{"compound": "I⁺ fragment ion production via e⁻ + AlHI2 → AlHI + I⁺ + 2e⁻ in the gas phase", "method": "PBE0-D3(BJ)//ωB97X-D3(BJ)", "remark": "not checked against measurements", "thermochemical threshold at 0 K [eV]": 13.78}
{"compound": "gas-phase dissociative electron attachment e⁻ + SiH3(Me-amd) → SiH2(Me-amd) + H⁻", "system": "Me-amd: N,N'-dimethylacetamidinato", "method": "r2SCAN-D4//ωB97X-D3(BJ)", "remark": "not checked against measurements", "thermochemical threshold at 0 K [eV]": 2.99}
{"compound": "electron-induced dipolar dissociation (DD) of an isolated SrO molecule into Sr⁺ and O⁻", "method": "CCSD(T)//ωB97X-D3(BJ)", "remark": "not checked against measurements", "thermochemical threshold at 0 K [eV]": 8.40}
{"compound": "the gas-phase ion-pair formation e⁻ + CoCl2(NMe3) → CoCl(NMe3)⁺ + Cl⁻ + e⁻", "method": "B2GP-PLYP-D3(BJ)//ωB97X-D3(BJ)", "remark": "not checked against measurements", "thermochemical threshold at 0 K [eV]": 7.14}
{"compound": "dipolar dissociation (DD) channel e⁻ + PCl2Br → Br⁻ + [PCl2]⁺ + e⁻ (gas phase)", "method": "PBE0-D3(BJ)//ωB97X-D3(BJ)", "remark": "not checked against measurements", "thermochemical threshold at 0 K [eV]": 8.05}
{"compound": "gas-phase dissociative electron attachment e⁻ + Se(SiMe3)Cl → SeCl + SiMe3⁻", "method": "B2GP-PLYP-D3(BJ)//ωB97X-D3(BJ)", "remark": "not checked against measurements", "thermochemical threshold at 0 K [eV]": 2.61}
{"compound": "gas-phase dissociative electron attachment e⁻ + AgCl(CNMe) → AgCl + CNMe⁻ (as loosely held pieces)", "system": "CNMe: methyl isocyanide", "method": "CCSD(T)//ωB97X-D3(BJ)", "remark": "not checked against measurements", "thermochemical threshold at 0 K [eV]": 1.87}
{"compound": "gas-phase dissociative electron attachment e⁻ + HfMe3 → HfMe2⁻ + CH3", "method": "B2GP-PLYP-D3(BJ)//ωB97X-D3(BJ)", "remark": "not checked against measurements", "thermochemical threshold at 0 K [eV]": 2.70}
{"compound": "the gas-phase dissociative ionization e⁻ + Rh(acac)(C4H6) → Rh(C4H6) + acac⁺ (rearranged) + 2 e⁻", "system": "acac: acetylacetonato, ligand: butadiene", "method": "r2SCAN-D4//ωB97X-D3(BJ)", "remark": "not checked against measurements", "thermochemical threshold at 0 K [eV]": 12.97}
{"compound": "the gas-phase dissociative ionization e⁻ + ZnI2 → ZnI⁺ + I + 2 e⁻", "method": "CCSD(T)//ωB97X-D3(BJ)", "remark": "not checked against measurements", "thermochemical threshold at 0 K [eV]": 11.47}
{"compound": "dipolar dissociation (DD) channel e⁻ + ReO2(NH2) → O⁻ + [ReO(NH2)]⁺ + e⁻ (gas phase)", "method": "CCSD(T)//ωB97X-D3(BJ)", "remark": "not checked against measurements; some of this molecule's thresholds have a large triples correction", "thermochemical threshold at 0 K [eV]": 13.82}
{"compound": "Br⁺ fragment ion production via e⁻ + SbFBr → SbF + Br⁺ + 2e⁻ in the gas phase", "method": "r2SCAN-D4//ωB97X-D3(BJ)", "remark": "not checked against measurements", "thermochemical threshold at 0 K [eV]": 14.71}